Calculated properties

Calculations on Cs2BaCaCl6 [Fm-3m, #225] with DD-r2SCANH with spin-orbit coupling yield a theoretical VBM–CBM gap of 8.4 eV.

Calculations on Sr2Pb(PO4)2 [R3m] with HSE06 yield a theoretical VBM–CBM gap of 5.9 eV.

Calculations on KBi2FeO6 [R3, #146] with HSE06 yield a theoretical VBM–CBM gap of 2.1 eV.

With PBE, we obtain for LiMg3Sn2 [Pn-3m, #224] a theoretical VBM–CBM gap of 0.0 eV.

Calculations on HgSe [I4/m, #87] with HSE06 yield a theoretical VBM–CBM gap of 1.9 eV. Experiment gives HgSe (F-43m) a band gap of 0.0 eV (zero-gap material).

With r2SCAN, we obtain for AgHg(SeO4)2 [P-1, #2] a theoretical VBM–CBM gap of 0.8 eV.

Calculations on KReO2F4 [P-421m, #113] with HSE06 yield a theoretical VBM–CBM gap of 5.1 eV.

With r2SCAN, we obtain for B4H4S6 [P1, #1] a theoretical VBM–CBM gap of 3.3 eV.